Computed values

formula  space group  case  theory  remark  result
In2BiTe  Cmcm  (010) surface, 8.9 Å film  SG4  doubtful  density of states within about 0.2 eV of the Fermi level 0.417 states/eV per atom
W2Cr  Cmcm  (001) surface, 4.3 Å film  GGA-PBEsol  -  density of states within about 0.2 eV of the Fermi level 1.062 states/eV per atom
cubic Sc6Sn2O(111) slab  Fm-3m  15.3 Å film  LDA  -  density of states within about 0.2 eV of the Fermi level 1.318 states/eV per atom
rhombohedral SnSi8C  R3m  -  GGA-PBEsol  doubtful  density of states within about 0.2 eV of the Fermi level 0.110 states/eV per atom
tetragonal Hf2TaIr(110) slab  P4/mmm  9.2 Å film  LDA  -  density of states within about 0.2 eV of the Fermi level 0.845 states/eV per atom
YPt2In  P21/m  (010) surface, 4.4 Å film  GGA-PBEsol  doubtful  density of states within about 0.2 eV of the Fermi level 0.427 states/eV per atom
cubic AuBi(110) slab  Fm-3m  18.6 Å film  LDA  -  density of states within about 0.2 eV of the Fermi level 0.503 states/eV per atom
L12 Pt3Sn  Pm-3m  (311) surface, 7.2 Å film  GGA-PBEsol  -  density of states within about 0.2 eV of the Fermi level 0.707 states/eV per atom
orthorhombic In2Sn5(100) slab  Immm  8.4 Å film  HSEsol  -  density of states within about 0.2 eV of the Fermi level 0.388 states/eV per atom
orthorhombic La2PdCu(010) slab  Amm2  7.9 Å film  GGA-PBEsol  -  density of states within about 0.2 eV of the Fermi level 0.928 states/eV per atom
rhombohedral Co4Pd(10-11) slab  R-3m  4.4 Å film  HSE  doubtful: the cells may be in different spin or electronic states, so their differences needn't come from the stated change  density of states within about 0.2 eV of the Fermi level 0.277 states/eV per atom; spin polarisation near the Fermi level -19.09 %; largest spin moment on one atom 2.311 μB
monoclinic Sc3AsTe2(010) slab  C2/c  18.0 Å film  r²SCAN  -  density of states within about 0.2 eV of the Fermi level 0.657 states/eV per atom
CoPdSi  P4/nmm  (100) surface, 10.5 Å film  GGA-PBEsol  -  density of states within about 0.2 eV of the Fermi level 0.841 states/eV per atom; spin polarisation near the Fermi level -41.29 %; largest spin moment on one atom 0.817 μB
triclinic AuCuSn3(110) slab  P-1  7.6 Å film  r²SCAN  -  density of states within about 0.2 eV of the Fermi level 0.336 states/eV per atom
tetragonal Rh4Cu  I4/m  -  HSE  -  density of states within about 0.2 eV of the Fermi level 0.822 states/eV per atom
Fe2Co4CGe2  -  (101) film, about 12 Å thick ({111} on the underlying cubic axes), with Pt for the outermost Co  HSE  -  density of states within about 0.2 eV of the Fermi level 0.278 states/eV per atom; spin polarisation near the Fermi level 9.27 %; largest spin moment on one atom 2.757 μB
tetragonal ScRuPtSn(100) slab  I-4m2  4.3 Å film  vdW-DF3-opt1  -  density of states within about 0.2 eV of the Fermi level 0.356 states/eV per atom
TaNb2W2Mo  -  thin (100)-oriented layer, about 10 Å thick (on the ordered crystal's own axes), with Al for the outermost Mo  r²SCAN  -  density of states within about 0.2 eV of the Fermi level 0.881 states/eV per atom
trigonal Rh2Pt7  P-31m  -  HSE  -  density of states within about 0.2 eV of the Fermi level 1.439 states/eV per atom
Y3Zn2Ga  -  thin (110)-oriented layer, about 8 Å thick, with Sn for the outermost Ga  GGA-PBEsol  -  density of states within about 0.2 eV of the Fermi level 0.824 states/eV per atom
orthorhombic HfAu4Ga(100) slab  Cmmm  9.8 Å film  r2SCAN+SOC  -  density of states within about 0.2 eV of the Fermi level 0.407 states/eV per atom
NbRhCoGa  F-43m  -  r²SCAN  -  density of states within about 0.2 eV of the Fermi level 0.141 states/eV per atom; spin polarisation near the Fermi level 99.13 %; largest spin moment on one atom 1.647 μB
hexagonal Nb4AlC2P(11-20) slab  P-6m2  6.4 Å film  GGA-PBEsol  -  density of states within about 0.2 eV of the Fermi level 0.679 states/eV per atom
orthorhombic ZrAuGa(001) slab  Pnma  11.8 Å film  GGA-PBEsol  -  density of states within about 0.2 eV of the Fermi level 0.836 states/eV per atom